{"compound": "elpasolite Cs₂KCuF₆", "system": "biaxially strained by -2.4% in the (111) plane, cell otherwise fixed", "method": "AK13", "calculated band gap [eV]": 1.89}
{"compound": "La₃In₂Ga", "space_group": "P3̄m1, No. 164", "system": "uniaxial [112̄0] strain of +0.75%", "method": "hybrid DFT (HSE06)", "volume [Å³ per atom]": 29.7}
{"compound": "Cs₃ClBr₂", "space_group": "Immm, No. 71", "method": "hybrid DFT (HSE06)", "lattice constant a [Å]": 5.118, "lattice constant b [Å]": 7.262, "lattice constant c [Å]": 15.38, "density [g/cm³]": 3.451, "mean distance to the nearest neighbour [Å]": 3.589, "mean distance from Cs to its 6 nearest neighbours [Å]": 3.626}
{"compound": "BaGe₂Te₃", "space_group": "P3̄m1, No. 164", "method": "PET-OMAD-S (machine-learned potential)", "bulk modulus [GPa]": 41}
{"compound": "GdCuOSe", "space_group": "P4/nmm, No. 129", "method": "hybrid DFT (HSE06)", "remark": "without LO-TO splitting", "highest zone-center phonon frequency [cm⁻¹]": 503}
{"compound": "Ca2CoNiN2", "space_group": "Pmmm", "method": "DFT (r2SCAN)", "density of states within about 0.4 eV of the Fermi level [states/eV per atom]": 0.544}
{"compound": "InGa₄P₄Sb", "space_group": "R3m, No. 160", "method": "DFT (r2SCAN)", "remark": "without LO-TO splitting", "highest zone-center phonon frequency [cm⁻¹]": 377}
{"compound": "MgSnO₃", "space_group": "Cmcm, No. 63", "method": "MACE-MPA-0+D3(BJ) (machine-learned potential)", "volume [Å³ per atom]": 10.9}
{"compound": "MgPb2I6", "space_group": "C2/m", "method": "HSE06+D3(BJ)", "calculated smallest direct gap [eV]": 3.244, "hole mass (harmonic mean over directions) [m_e]": 0.572, "shear modulus (Hill average) [GPa]": 8.10, "Young's modulus (Hill average) [GPa]": 21.09, "Poisson's ratio (Hill average)": 0.302}
{"compound": "In₄S₃", "space_group": "R3̄m, No. 166", "method": "DFT-LDA", "remark": "doubtful", "density of states within about 0.2 eV of the Fermi level [states/eV per atom]": 0.398}
{"compound": "CaMnSi₂O₆", "space_group": "R3̄, No. 148", "system": "uniaxial strain ∥ [112̄0]: -3%, transverse dimensions constant", "method": "hybrid DFT (HSE06)", "mean distance to the nearest neighbour [Å]": 1.701, "shortest distance from Ca to its first shell of neighbours [Å]": 2.311, "longest distance from Ca to its first shell of neighbours [Å]": 2.348}
{"compound": "La₃LuO₆", "space_group": "P3m1, No. 156", "system": "under 20 GPa pressure", "method": "CHGNet 0.3.0 (machine-learned potential)", "volume [Å³ per atom]": 13.7}